First-principles data

## methylated amorphous SiO2 (a model of SiOCH), with 2.8 Si-CH3 and 1.4 OH per nm², reaction [C2H3O2]* + Ru(acac)2(CO)2 → [C2H3O2]Ru(acac)2(CO)* + CO (Ru(acac)2(CO)2 = bis(acetylacetonato)dicarbonylruthenium) at a full inhibitor layer of acetic acid (bound by AcOH + OH* → C2H3O2* + H2O; 0.7 per nm²), 1.45 nm² cell, gas at 10 Pa
transition-state theory on r2SCAN+rVV10 results
remark: not checked against measurements; crowded by its periodic images; one patch of a glass that a learned potential made; the slab may have a lower form; with estimated vibrations
log10 of the forward prefactor in s⁻¹ at 250 °C, with the adsorbed state as the initial state: 11.7
log10 of the rate constant from the adsorbed state in s⁻¹ at 250 °C: -16.0

## clean Rh(111), reaction [C6H5N]H* + Ru(EtCp)2 → [C6H5N]Ru(EtCp)* + EtCpH (Ru(EtCp)2 = bis(ethylcyclopentadienyl)ruthenium) at a full inhibitor layer of aniline (bound by aniline → C6H6N* + ½ H2; 3.0 per nm²), less one molecule per cell,, 0.99 nm² cell
rev-vdW-DF2//r2SCAN+rVV10 results
remark: not checked against measurements; an unconfirmed saddle; its electronic state is in doubt; r2SCAN+rVV10's magnetism here may be an artefact
ΔE‡ relative to the separated reactants: 1.42 eV
surface reaction barrier starting from the adsorbed state: 2.36 eV

## bare Ru(0001), bis(cyclopentadienyl)dimethylhafnium adsorbed on a full inhibitor layer of trimethoxy(propyl)silane (bound by Si(nPr)(OMe)3 → SiC6H15O3* + ½ H2; 1.9 per nm²), less one molecule per cell,, 1.57 nm² cell
transition-state theory on rev-vdW-DF2//r2SCAN+rVV10 results
remark: not checked against measurements; with estimated vibrations
Arrhenius Ea for molecular desorption at 250 °C: 1.53 eV
log10 of the molecular desorption rate constant in s⁻¹ at 150 °C: 2.1
log10 of the molecular desorption rate constant in s⁻¹ at 250 °C: 5.6
log10 of the molecular desorption rate constant in s⁻¹ at 350 °C: 7.9

## adsorbate-free (111) surface of CoSi2 whose outermost trilayer is Si-Co-Si, reaction [C4H9S]* + MoCl5 → Cl* + [C4H9S]MoCl4 at a full inhibitor layer of butanethiol (bound by BuSH → C4H9S* + H*; 3.6 per nm²), 1.10 nm² cell
r2SCAN+rVV10 results
remark: not checked against measurements
ΔE‡ relative to the separated reactants: -0.04 eV

## bare TiN(100) surface, inhibitor layer of 1,3-diisopropylimidazol-2-ylidene (bound by IiPr → C9H15N2* + ½ H2), 1.78 nm² cell, 0.6 molecules per nm²
r2SCAN+rVV10 results
remark: its electronic state is in doubt
vacuum level relative to the Fermi level, E_vac − EF: 2.49 eV

## clean W(110), reaction MoOF4 → MoOF3* + F* at a full inhibitor layer of butanethiol (bound by BuSH → C4H9S* + ½ H2; 6.1 per nm²), 1.48 nm² cell
r2SCAN+rVV10 results
remark: not checked against measurements; the top may be a constrained point on the way into the layer
ΔE‡ relative to the separated reactants: 0.23 eV
ΔETS, inhibited minus uninhibited surface, each at its best site: 4.30 eV

## model of the native oxide film on cobalt, wurtzite CoO(0001) with bridging OH at a surface density of 5.7 nm⁻², reaction O-H* + HfCp2Me2 → O-Hf(C5H5)Me2* + CpH (HfCp2Me2 = bis(cyclopentadienyl)dimethylhafnium), 1.40 nm² cell, gas at 10 Pa
transition-state theory on r2SCAN+rVV10 results
remark: this method missed its lab check on sticking probabilities; a lower path may exist; with estimated vibrations
log10 of the net turnover frequency in s⁻¹ at 150 °C, neglecting competing reactions: -2.4
log10 of the net turnover frequency in s⁻¹ at 250 °C, neglecting competing reactions: -2.2
log10 of the net turnover frequency in s⁻¹ at 350 °C, neglecting competing reactions: -2.0
log10 of the net turnover frequency in s⁻¹ at 450 °C, neglecting competing reactions: -1.9

## amorphous HfO2 with 6.7 OH per nm², reaction Hf(NMe2)4 → HfC8H24N4(H)* (in which the surface's O-H bond parts, with what it took from the surface in brackets; Hf(NMe2)4 = tetrakis(dimethylamido)hafnium) at a full inhibitor layer of 1-hexyne (bound by BuCCH + OH* → C6H9* + H2O; 5.0 per nm²), less one molecule per cell,, 1.19 nm² cell, gas at 10 Pa
transition-state theory on ωB97M-V//r2SCAN+rVV10 results
remark: not checked against measurements; from a constrained structure, not a true saddle; one patch of a glass that a learned potential made; the product can fall back, so it assumes a further step that takes 1 s; the top may be a constrained point on the way into the layer; with estimated vibrations
log10 of the net turnover frequency in s⁻¹ at 150 °C, neglecting competing reactions: -7.0
log10 of the net turnover frequency in s⁻¹ at 250 °C, neglecting competing reactions: -9.7
log10 of the net turnover frequency in s⁻¹ at 350 °C, neglecting competing reactions: -11.5

## amorphous Al2O3 with 7.2×10¹⁴ OH/cm², reaction [C8H17O3P]H* + MoO2Cl2 → [C8H17O3P]MoO2Cl* + HCl at a full inhibitor layer of octylphosphonic acid (bound by OctPO3H2 → OctPO3H2*; 4.5 per nm²), 1.11 nm² cell
HSE06-D3(BJ)//r2SCAN+rVV10 results
remark: not checked against measurements; a chelated product may be lower; one patch of a glass that a learned potential made; the reference layer relaxed to a lower form; the slab has a lower form
reaction energy between isolated reactants and isolated products: 1.09 eV

## amorphous WO3 with 4.1 OH per nm² (a model of tungsten's native oxide), reaction [C4H9O3P]H* + HfCl4 → [C4H9O3P]HfCl3* + HCl at a full inhibitor layer of butylphosphonic acid (bound by BuPO3H2 + OH* → PC4H10O3* + H2O; 1.4 per nm²), less one molecule per cell,, 1.46 nm² cell
HSE06-D3(BJ)//r2SCAN+rVV10 results
remark: not checked against measurements; one patch of a glass that a learned potential made
ΔE‡ relative to the separated reactants: -0.89 eV
surface reaction barrier starting from the adsorbed state: 0.38 eV
ΔE_rxn (separated reactants → adsorbed products): -1.06 eV
reaction energy between isolated reactants and isolated products: -0.71 eV

## clean Cu(111), reaction C6H9* + H2 → BuCCH + H* at a full inhibitor layer of 1-hexyne (bound by BuCCH → C6H9* + ½ H2; 6.1 per nm²), 1.48 nm² cell, gas at 10 Pa
transition-state theory on r2SCAN+rVV10 results
remark: this method missed its lab check on layers' densities and losses
Arrhenius-form activation energy for release of the gaseous product from the surface at 250 °C: 1.75 eV
lg(A/s⁻¹), desorption of the gaseous product, T = 250 °C: 19.9
decadic logarithm of the rate constant for release of the gaseous product from the surface in s⁻¹ at 250 °C: 3.1

## amorphous Si3N4 with 4.3 F and 4.3 NH per nm², reaction Hf(OtBu)4 → Hf(OtBu)3* + OtBu* (opening one of the surface's Si-N bonds; Hf(OtBu)4 = tetrakis(tert-butoxo)hafnium), 1.16 nm² cell
HSE06-D3(BJ)//r2SCAN+rVV10 results
remark: r2SCAN+rVV10 missed its lab check on barriers; a higher saddle may lie on the way; crowded by its periodic images; its edge-sharing tetrahedra may be unusually reactive; one patch of a glass that a learned potential made; the slab has a lower form
surface reaction barrier starting from the adsorbed state: 0.67 eV
ΔE‡ relative to the separated reactants: -0.71 eV

## Si0.5Ge0.5(100)-(2×1):H (1 H per dimer atom), reaction Ge-H* + MoF6 → Ge-F* + MoHF5, 1.22 nm² cell
optB88-vdW//r2SCAN+rVV10 results
remark: not checked against measurements; one random arrangement of the alloy
ΔE_rxn (separated reactants → adsorbed products): 0.11 eV
reaction energy between isolated reactants and isolated products: 0.91 eV
energy of desorption of the volatile product: 0.80 eV

## m-ZrO2(-111) hydroxylated with 4.5 bridging OH nm⁻², reaction O-H* + Ru(cymene)(chd) → O-Ru(chd)(cymene·H)* (Ru(cymene)(chd) = (1,3-cyclohexadiene)(p-cymene)ruthenium), 1.33 nm² cell
ωB97M-V//r2SCAN+rVV10 results
remark: r2SCAN+rVV10 missed its lab check on barriers; a lower path may exist
surface reaction barrier starting from the adsorbed state: 2.02 eV
ΔE‡ relative to the separated reactants: 0.67 eV

## clean Mo(110), reaction C3H4F3S* → C3H4F3* + S* at a full inhibitor layer of CF3C2H4SH (bound by CF3C2H4SH → C3H4SF3* + ½ H2; 5.9 per nm²), 1.54 nm² cell
transition-state theory on rev-vdW-DF2//r2SCAN+rVV10 results
remark: r2SCAN+rVV10 missed its lab check on layers' densities and losses; the loss may only thin the layer; the product can fall back, so it assumes a further step that takes 1 s; the products may lie far above their lowest places; the top and products are at different molecules of the layer; with estimated vibrations
log10 of the net turnover frequency in s⁻¹ at 150 °C, neglecting competing reactions: 4.2
log10 of the net turnover frequency in s⁻¹ at 250 °C, neglecting competing reactions: 3.4
log10 of the net turnover frequency in s⁻¹ at 350 °C, neglecting competing reactions: 2.9
log10 of the net turnover frequency in s⁻¹ at 450 °C, neglecting competing reactions: 2.5

## bare Co(0001), reaction Ru(EtCp)(NC4H4) → C11H12NRu* + H* (by C-H scission; Ru(EtCp)(NC4H4) = (ethylcyclopentadienyl)(pyrrolyl)ruthenium), 0.84 nm² cell, gas at 10 Pa
transition-state theory on optB88-vdW//r2SCAN+rVV10 results
remark: r2SCAN+rVV10 missed its lab check on sticking probabilities; a higher saddle may lie on the way; assumes that the H is carried off; crowded by its periodic images; the adsorbed molecule has a nearly broken bond
log10 of the net turnover frequency in s⁻¹ at 150 °C, neglecting competing reactions: -1.2
log10 of the net turnover frequency in s⁻¹ at 250 °C, neglecting competing reactions: 1.5
log10 of the net turnover frequency in s⁻¹ at 350 °C, neglecting competing reactions: 3.3